Simulation summary

Compound, System, Theory, Remark, ⁷¹Ga QCC (C_Q) [MHz]
low-density amorphous InGaZnO4 (5.53 g/cm³), "Ga atom (bonded to 4 O; 1.96 Å from the defect) at an O vacancy (charge +2; the missing O was bonded to 2 In, 1 Ga and 1 Zn; nearest metals Ga at 2.0 Å, Zn at 2.0 Å, In at 2.2 Å, In at 2.7 Å and In at 2.8 Å)", HSE06 on r2SCAN geometries, such values missed their lab check; a learned potential made the glass, 5.9